Ca2Mn2N (space group P4/mmm) was studied in CHGNet 0.3.0 (machine-learned potential), where its volume equals 19.4 Å³/atom.
LuYZrTa (space group Pmm2) was studied in SevenNet-l3i5 (machine-learned potential), where its volume equals 24.8 Å³/atom.
Within MACE-MPA-0 (machine-learned potential), LiLaHfZrO6 (space group I-4) is found to have a volume of 13.5 Å³/atom.
Hf2CoNi3Si4 (space group C222) (-2.25% (100) biaxial strain) was studied in DFT (PBE), where its volume equals 13.3 Å³/atom.